formula & symmetry & system & method & result \\
\hline
Hg$_{2}$SSe & P$\bar{4}$m2 & -0.5% uniaxial strain along [001] & DFT-r2SCAN & min. optical phonon freq. at Γ (imag. as negative) 14.45 1/cm \\
PbSO4 & Pmn21 & - & DFT-PBEsol & min. optical phonon freq. at Γ (imag. as negative) 30.37 1/cm \\
Au$_{3}$Cu$_{3}$Sn$_{2}$ & Amm2 & - & PET-OMat-S (machine-learned potential) & min. optical phonon freq. at Γ (imag. as negative) 21.43 1/cm \\
strontium hydride fluoride (SrHF) & F$\bar{4}$3m & - & DFT (LDA) & min. optical phonon freq. at Γ (imag. as negative) 236.0 1/cm; average ε$_{∞}$ 2.887; directionally averaged long-wavelength refractive index 1.699; birefringence Δn (n$_{e}$ − n$_{o}$) 0.000 \\